First-principles data

We ran DFT (PBEsol) on the (100) surface of BaMgO2 in P4/nmm (5.9 Å film) and found that its calculated band gap Eg is 2.5 eV. Experiment gives bulk CdO (rock-salt, Fm-3m) a band gap of 0.8 eV (298 K, indirect). When the (001) surface of CdO in Pm-3n (11.4 Å film) is calculated with HSE06 hybrid DFT, the calculated band gap Eg is 1.1 eV. When the (110) surface of MnAl in Pm-3m (18.5 Å film) is calculated with HSE06 hybrid DFT, the calculated band gap Eg is 0.0 eV. When PtZn₃ in I4/mmm is calculated with HSE06 hybrid DFT, the calculated band gap Eg is 0.0 eV. In experiments on Mg2Si (antifluorite, Fm-3m), the band gap is 0.77 eV (0 K). We ran r2SCAN+D4 on Mg2Si in Pnma and found that its calculated band gap Eg is 0.0 eV. When AuCuLaPt in Cmc2₁ is calculated with r2SCAN meta-GGA, the calculated band gap Eg is 0.0 eV. When the (010) Cs₂Hg₂SnTe₄ surface in C2/m (film 7.0 angstroms in thickness) is calculated with WC, the calculated band gap Eg is 1.1 eV. When the (001) InPdSr surface in Pnma (film 16.9 angstroms in thickness) is calculated with HSE06 hybrid DFT, the calculated band gap Eg is 0.0 eV.